Simulation summary

FeInIrO6 [P-31c] by r2SCAN+U → hole effective mass in the ab plane 3.4 m_0, effective hole mass along the crystallographic c axis 2.9 m_0
RbAgSe3 [C2/c] by r2SCAN+rVV10 → mh* at 10° from [101] 0.36 m_0, [10−1] hole mass 2.4 m_0, effective hole mass parallel to b 3.1 m_0
TlPO3 [P21/c] by DFT-r2SCAN → hole effective mass at 2 degrees from the crystallographic a direction 2.8 m_0, hole effective mass mh* at 2° from the (001) normal 3.2 m_0, effective hole mass parallel to b 13 m_0
ordered CdTe0.25S0.75 [R3m] by r2SCAN+rVV10 → hole effective mass in the ab plane 0.49 m_0
ZnGa2Po4 [P-42m] by r2SCAN+rVV10 → hole effective mass in the ab plane 0.48 m_0, effective hole mass along the crystallographic c axis 0.59 m_0
delafossite AgFeO2 [R-3m] by r2SCAN+U → hole effective mass in the ab plane 1.6 m_0, effective hole mass along the crystallographic c axis 2.1 m_0
Na2TlBr5 [Cmcm] by r2SCAN+rVV10 → effective hole mass along the crystallographic c axis 0.26 m_0, effective hole mass parallel to b 6.8 m_0, hole effective mass along the a axis 39 m_0
InPO4·H2O [P-1] by DFT-r2SCAN → mh* at 8° from [111] 3.6 m_0, mh* at 15° from [01−1] 5.6 m_0, hole effective mass at 15 degrees from the crystallographic a direction 20 m_0
C13H13NO3S [P-1] by r2SCAN+rVV10 → mh* at 10° from [101] 4.9 m_0, effective hole mass at 16 degrees from the direction perpendicular to the a–c plane 18 m_0
Cs3Dy3HfS8 [R-3m] by r2SCAN+rVV10 → hole effective mass in the ab plane 0.60 m_0, effective hole mass along the crystallographic c axis 13 m_0
Sr2InZrS5 [Cmc21] by DFT-r2SCAN → effective hole mass along the crystallographic c axis 5.6 m_0, effective hole mass parallel to b 6.9 m_0, hole effective mass along the a axis 19 m_0
SiO2 [Cmc2_1] by DFT-r2SCAN → effective hole mass along the crystallographic c axis 5.4 m_0, hole effective mass along the a axis 7.7 m_0, effective hole mass parallel to b 17 m_0